Calculated properties

[mBEEF] MgHf2Ni4Al in P-3m1, +1% biaxial strain in the (10-10) plane, other dimensions held: N(E) within ~0.2 eV of EF = 0.601 states/eV per atom
[PET-OMAD-S+D3(BJ) (machine-learned potential)] Sn₃SiS₄Se₄ in No. 10, +0.75% equibiaxial strain in (100) (remark: doubtful: it relaxed to a cell whose proportions differ from the given one's by over 8%): cell volume per atom = 21.6 Å3/atom
[HSE06+D3] Sb4S3Se2Te in P3m1, -1.5% uniaxial strain along [1-100]: calculated energy band gap = 0.67 eV
[SevenNet-l3i5 (machine-learned potential)] NbCuCo in P63/mmc (remark: doubtful: it relaxed to a cell whose proportions differ from the given one's by over 8%): elastic stiffness constant C11 = 192.5 GPa, elastic stiffness constant C12 = 220.3 GPa, elastic stiffness constant C13 = 124.4 GPa, elastic stiffness constant C33 = 254.9 GPa, elastic stiffness constant C44 = 30.90 GPa
[DFT (PBEsol)] intermetallic Ca₃CePd₄ in No. 123: cell volume per atom = 21.3 Å3/atom
[HSE06 hybrid DFT] TiMnTe8 in P422: calculated energy band gap = 0.00 eV
[r2SCAN+D3(BJ)] C2H6S2 in P212121, +4.5% shear strain between [100] and [010]: calculated direct band gap = 4.553 eV
[rSCAN] Rb3TaSeTe3 in R3m: hole eff. mass (directional harmonic avg.) = 0.878 m0